First-principles data

Task: estimate the RPBE ΔSCF on r2SCAN+rVV10 geometries result for a Cl atom (bonded to Ti of the surface) of the adsorbed product of the step HfCl4 → HfCl3* + Cl* on TiN(100) (clean surface) (coverage 0.86 per nm²) (remark: not checked against measurements; the program warned about the relaxation's electronic state; the product may have lower forms).
Answer: core-level Cl 2p3/2 binding-energy shift (relative to Cl bonded to Hf in gaseous HfCl4, after adding the adsorbate-free surface's work function) -5.35 eV

Q: What does r2SCAN+rVV10 give for Ta(NtBu)(NEt2)3 adsorbed on bare InP(110) (coverage 0.51 per nm², intact)?
A: The net Bader charge on the adsorbate is 0.06 e and the vacuum level shift on adsorption is -1.12 eV.

Q: What does r2SCAN+rVV10 give for polar orthorhombic (Pca21) ZrO₂ with Ti on 25% of the cation sites (stress-free, one quasi-random Zr24Ti8O64 cell, uniform polarization reversal with the polar and spacer layers swapping roles) (remark: this method missed its lab check; real films switch at far lower fields)?
A: The intrinsic coercive field from the path's steepest slope (forward) is 3.7 MV/cm and the intrinsic coercive field from the path's steepest slope (backward) is 8.4 MV/cm.

Q: What does r2SCAN on r2SCAN+rVV10 geometries give for a free-standing (111) film of 5 cation layers cut from monoclinic (P21/c) Hf0.5Zr0.5O2 (Hf and Zr in alternate planes, with 2 × (O replaced by NH) on each face per 49 Å² cell) (remark: not checked against measurements; sensitive to the arrangement of H)?
A: The magnitude of the difference between its faces' vacuum levels is 0.02 eV.